Simulation summary

## Si, N–S defect pair (Nᵢ–S_{Si}), total magnetization (μB): 0 for q = +1, 1 for q = 0
DD-r2SCAN results
remark: depends on the cell's size
mass-weighted structural difference ΔQ = (Σ mi ΔR_i²)^½ between charge states +1 and 0: 0.61 amu^½ Å
ΔR_max between charge states +1 and 0: 0.04 Å

## gaseous GaMe2(hfac)⁺, doublet, cation of: (hexafluoroacetylacetonato)dimethylgallium
ωB97X-D3(BJ) results
Hirshfeld partial charge on gallium: 0.63 e
least positive Hirshfeld charge on one methyl ligand: 0.05 e
most positive methyl ligand charge (Hirshfeld): 0.26 e
Hirshfeld charge on the hexafluoroacetylacetonato ligand: 0.06 e
unpaired spin population on gallium from Hirshfeld analysis: 0.13
lowest Hirshfeld spin population among the CH3 ligands: 0.12

## alpha-Al2O3 [R-3c], Fe on Al's site, charge +1, spin 1, about C1 symmetry, nucleus: Al with 6 O at 1.84 to 1.99 Å, 2.81 Å from the atom with the most spin
r2SCAN on HSE06 geometries results
²⁷Al nuclear quadrupole coupling constant (NQCC): -1.98 MHz
net spin within the atom's Voronoi cell: 0.003 electrons

## polar orthorhombic (Pca21) HfO₂ with Sc on 6.25% of the cation sites and compensating vacancies on 1.56% of the O sites, cell and ions relaxed to zero stress, single Hf₃₀Sc₂O₆₃ SQS cell
r2SCAN+rVV10 results
theoretical density: 10.105 g/cm³
effective phonon frequency of the polar modes: 311 cm-1

## gas-phase reaction CuCp(PMe3) → CuCp + PMe3
PBE0-D3(BJ) results
interatomic distance from copper to the phosphorus atom of the leaving ligand in the reactant: 2.111 Å
total WMBO to the leaving ligand: 0.62
reciprocal of the compliance constant of the bond that breaks: 190 N/m
q_Bader(leaving ligand) in the reactant: 0.22 e
non-ZPE-corrected dissociation energy to fragments in their unrelaxed geometries: 234 kJ mol⁻¹

## ion-pair production in the gas phase (e + TaF₂Cl₃ → TaFCl₃⁺ + F⁻ + e)
r2SCAN-D4//ωB97X-D3(BJ) results
remark: not checked against measurements
0 K thermochemical threshold energy: 9.55 eV

## Al(CH₃)₃Br* dissociation into Al(CH₃)₂Br* and CH₃* on W(110)
rev-vdW-DF2 results
remark: a reactant or product has no intact minimum
Al-C separation at the saddle point for the dissociating bond: 2.90 Å
ν‡ (magnitude of the imaginary frequency, fixed slab): 127 cm-1
Bader charge on the adsorbate in the transition state (net): -0.73 e
change in forward activation energy on including zero-point energy: -0.02 eV

## a-SiO₂ (4.1 OH/nm²), gain peak (mostly the Si-O stretch of O bonded to Hf and Si) in the infrared difference spectrum (after less before, reacting groups only, field normal to the surface, 20 cm-1 line width) of the step O-H* + (O)2HfCl2* → (O)3HfCl* + HCl (earlier: HfCl4 binds at O-H and loses Cl as HCl, then the grafted group loses Cl as HCl to another O-H), cell covering 1.5 square nanometres
r2SCAN+rVV10 results
remark: such values missed their lab check in r2SCAN+rVV10; one small patch, and a learned potential made the glass; the product may have lower forms
harmonic wavenumber: 1095 cm-1

## IrSn4 [Ccce], axes c < a < b
DFT-r2SCAN results
a-axis length: 6.343 Å
lattice parameter b: 11.559 Å
unit cell dimension c: 6.330 Å

## MoSi₂, [1-11] step on the (110) surface, C11b structure, unreconstructed, one layer high, from the vicinal (2 1 -1) surface with terraces 5.9 Å wide, second lowest-energy edge termination in PBEsol at midway chemical potentials, whose least coordinated atom is Si with 5 neighbours, with 1 more Si atom per period than the crystal and its terraces would have
DFT-PBEsol results
remark: the same calculation in r2SCAN+rVV10 missed its lab check
step formation energy per period at chemical potentials midway between the elemental limits: 823 meV
step formation energy β per unit length (chemical potentials halfway between the elemental limits): 182.4 meV/Å
step formation energy per period in the Mo-rich limit (μ_Mo of pure Mo): 1276 meV
step formation energy per period in the Si-rich limit (μ_Si of pure Si): 371 meV

## SiO₂-covered Si₃N₄, Si atom (bonded to 3 O at 1.65 Å; 1.3 Å from the defect's centre; 0.8 Å into the amorphous SiO2 from the interface) at an O vacancy (charge 0; 0.4 Å into the amorphous Si3N4 from the interface) in a stack
PBEsol ΔSCF on HSE06 geometries results
remark: atoms' shifts narrowly missed their lab check; one small model of the interface; the frozen core made Si's shifts 12% too large in test molecules
Si 2p chemical shift relative to the same atom in the absence of the defect: -0.71 eV
initial-state Si 2p binding energy shift relative to the same atom in the defect-free structure: 0.03 eV
ΔEB^final(Si 2p), screening term only, vs. the same atom without the defect: -0.74 eV

## the reaction SiN(CH3)2* + H* → HN(CH3)2* + Si* on Si-terminated TaSi2(10-12)
harmonic transition-state theory on r2SCAN+rVV10//rev-vdW-DF2 results
remark: the same calculation in rev-vdW-DF2 missed its lab check on barriers; the saddle is only one stage's, and another may be higher; DFT didn't follow the whole path
log10 of the forward rate constant in s⁻¹ at 200 °C, per site at unit coverages: -5.0
log10 of the forward rate constant in s⁻¹ at 300 °C, per site at unit coverages: -1.8
log10 of the forward rate constant in s⁻¹ at 400 °C, per site at unit coverages: 0.5
log₁₀(k_−1/s⁻¹), reverse step, per site with θ = 1 for each reacting adsorbate, T = 300 °C: 2.9

## Rh(acac)(CO)2 adsorbed on Rh(111) precovered with 23.5 B per nm², 1.57 nm² cell, acac: acetylacetonate
rev-vdW-DF2 results
remark: the surface itself rearranges; the layer has a lower arrangement that the search missed; the search may have missed a lower arrangement of the layer
r_max(Rh–C), adsorbate-internal bonds: 1.91 Å

## polar orthorhombic (Pca21) ZrO2 with La on 6.25% of the cation sites and Mo on 3.12% of the cation sites, stress-free, one quasi-random Zr29La2MoO64 cell
DFT-HSE06 results
remark: not checked against measurements
calculated band gap (counting any defect levels): 3.57 eV

## the gas-phase dissociative ionization e⁻ + Mo(CO)4(PH3) → Mo(CO)4 + PH3⁺ + 2 e⁻
B2GP-PLYP-D3(BJ)//ωB97X-D3(BJ) results
remark: not checked against measurements
0 K thermochemical threshold energy: 11.20 eV

## gaseous WCl5(OiPr), name: pentachloro(isopropoxo)tungsten
ωB97M-V//ωB97X-D3(BJ) results
remark: the ion is at best metastable
energy of the relaxed cation relative to the cation at the neutral geometry: -1.04 eV

## model of the native oxide film on cobalt, wurtzite CoO(0001) with bridging OH at a surface density of 5.7 nm⁻², MoF6 adsorbed, lateral cell area 1.40 nm², under 10 Pa of gas
transition-state theory on optB88-vdW//r2SCAN+rVV10 results
remark: not checked against measurements; includes a rearrangement of the surface; this method nearly closes the oxide's gap
log10 θeq of the intact molecule at 250 °C, neglecting reactions: 0.0

## β-Si₃N₄(0001) covered with NH₂ (6.0 nm⁻²) and NH (6.0 nm⁻²), gain peak (mostly the symmetric N-H stretch of weakly hydrogen-bonded NH2 bonded to Si; the lower in wavenumber of 2 such) in the infrared difference spectrum (after less before, reacting groups only, field normal to the surface, 20 cm-1 line width) of the step N-H* + Hf(MeCp)2Me(OMe) → N-Hf(MeCp)2(OMe)* + CH4, cell covering 1.5 square nanometres
r2SCAN+rVV10 results
remark: not checked against measurements; the product may have lower forms
IR intensity gain per cell, expressed as a single line of equal peak height: 6.7 km/mol

## amorphous In-Ga-Zn oxide (In:Ga:Zn = 2:3:1), H atom (of a hydroxyl; nearest O at 1.000 and 1.71 Å; its O has Ga at 1.85 Å (which has 4 O), In at 2.21 Å (6 O)) at interstitial H (charge +1; as a hydroxyl; nearest metals Ga at 2.4 Å, In at 2.6 Å, In at 2.9 Å, Zn at 3.0 Å and Ga at 3.1 Å)
LAK on r2SCAN geometries results
remark: such values missed their lab check, which had only other elements; a learned potential made the glass; includes a lasting rearrangement of the glass
C_Q(²H): 0.190 MHz
electric field gradient asymmetry parameter: 0.14

## AlSb, Ru interstitial (Ruᵢ), optimal growth conditions for doping, Ru at -1.3 eV on a chemical-potential scale where the pure element is 0
r2SCAN+rVV10 with HSE06 band edges results
remark: a lower state may be missing; not checked against measurements
midgap formation energy: 3.16 eV

## clean TiN(100), reaction [Cl]* + Ru(EtCp)2 → EtCp* + [Cl]Ru(EtCp) (Ru(EtCp)2 = bis(ethylcyclopentadienyl)ruthenium) at a full inhibitor layer of dichlorodimethylsilane (bound by SiMe2Cl2 → SiC2H6Cl* + Cl*; 1.7 per nm²), less one molecule per cell,, cell footprint 1.78 nm²
rev-vdW-DF2//r2SCAN+rVV10 results
remark: not checked against measurements
transition-state level, with the zero of energy at the separated reactants: 1.10 eV
activation barrier relative to the adsorbed state: 2.30 eV
overall reaction energy, separated reactants to separated products: 2.65 eV

## Ni adatom on Al/Ni-terminated D513 Ni2Al3(11-20), ideal truncation of the bulk crystal
DFT-r2SCAN results
remark: not checked against measurements; uses lower magnetic states in which it wasn't relaxed; this ideal face wouldn't be stable in equilibrium
Vineyard hopping prefactor ν across [001]: 15 THz
magnitude of the imaginary frequency at the saddle point, across [001]: 2.6 THz

## polar orthorhombic (Pca21) Hf₀.₅Zr₀.₅O₂ with Y on 6.25% of the cation sites and compensating vacancies on 1.56% of the O sites, (001) film, +3% biaxial strain, Hf₁₅Zr₁₅Y₂O₆₃ SQS cell, homogeneous polarization switching via Pbcm with O crossing the cation planes
r2SCAN+rVV10 results
remark: not checked against measurements
activation barrier for ferroelectric switching: 156.9 meV per formula unit
energy of the switched state referenced to the as-built state, dopants staying on the same sites: 5.3 meV per formula unit
spontaneous polarisation along c, taken as half the switched charge: 71.8 μC/cm2

## polar orthorhombic (Pca21) ZrO₂ with Ba on 3.12% of the cation sites and compensating vacancies on 1.56% of the O sites, single-domain (111) epitaxial film at 0% in-plane biaxial strain, single Zr₃₁BaO₆₃ SQS, 1 ∥ long axis, 3 ∥ polarization defined relative to the fluorite phase
DFT-PBEsol results
remark: not checked against measurements
d33,f (clamped film, out-of-plane): -2.79 pm/V

## aqueous Si(OSiH₃)₂(OH)-OSiH₃ + HF reaction (Si–O cleavage, SiO₂ cluster model), associative pathway, 3 additional explicit waters, etchant concentration 1 mol/L
ωB97M-V/SMD//B3LYP-D4 results
remark: this method missed its lab check; the change with temperature is unreliable
free energy of activation ΔG_act (80 °C, max. rise from reactants or any prior minimum): 70.4 kJ mol⁻¹
log₁₀(k_TST/s⁻¹) per bond (80 °C, [etchant] = 1 M): 2.5

## MoF5 [C2/m]
rev-vdW-DF2 results
remark: has imaginary modes; open d shells are described poorly without a U
closest F–F separation: 2.600 Å
shortest F-Mo interatomic distance: 1.826 Å

## one Mo atom on free-standing monolayer 1H-TaS2 with one S vacancy in the upper face, where it lands from above
rev-vdW-DF2 results
net atomic charge of Mo from Bader analysis: 0.33 e
Hirshfeld spin population of Mo, N↑ − N↓: 0.00 μ_B
total magnetic moment: 0 μ_B
nearest-neighbour Mo–S distance: 2.37 Å
nearest-neighbour Mo–Ta distance: 2.52 Å

## crystalline InGaZnO₄ (R3m) at a substitutional Zr doping level of 3.1×10²¹/cm³ (Ga-site fraction 25%), crystalline, separate Ga and Zn layers, periodic dopants (q = 0), undoped r2SCAN cell, w/o SOC
DFT-r2SCAN results
remark: the same calculation in HSE06 missed its lab check
Moss–Burstein shift from rigid-band filling of the pure host to the same electron concentration: 1.984 eV
electron effective mass from the plasma frequency (undoped host, rigid bands, same n): 0.659 mₑ
ħω_p (unscreened, undoped host in the RBA, equal electron density): 2.53 eV

## amorphous MoO₃ with an OH density of 4.1 nm⁻², as a model of native Mo oxide, reaction O-H* + MoCl5 → O-MoCl4* + HCl at a full inhibitor layer of aniline (bound by aniline + OH* → C6H6N* + H2O; 2.7 per nm²), less one molecule per cell,, lateral cell area 1.46 nm², under 10 Pa of gas
transition-state theory on optB88-vdW//r2SCAN+rVV10 results
remark: not checked against measurements; from a constrained structure, not a true saddle; one patch of a glass that a learned potential made; the constraint may raise the top; the separated products may be too high; with estimated vibrations
log10(r_net / s⁻¹) per site at 250 °C, competing reactions neglected: 2.9
log10(r_net / s⁻¹) per site at 400 °C, competing reactions neglected: 4.0
log10(r_net / s⁻¹) per site at 550 °C, competing reactions neglected: 3.8

## dissociation of SiF(NH₃) into Si(NH₃) and F in the gas phase
CCSD(T)//ωB97X-D3(BJ) results
remark: not checked against measurements
bond cleavage energy at 0 K: 5.85 eV

## monoclinic hafnium(IV) oxide, hafnium-site technetium, spin magnetic moments of 2 and 3 μB in charge states +1 and 0, respectively
DD-r2SCAN results
donor level (+/0) above Ev: 2.15 eV
donor ionization energy (+/0): 4.43 eV

## MoO(HCl)(NH)Cl₂* dissociation to MoO(NH)Cl₂* + HCl* on β-Mo₂N(001) (Mo/N termination)
RPBE//rev-vdW-DF2 results
remark: this method puts whole depositions too far uphill
ΔrE for separately adsorbed species: 0.06 eV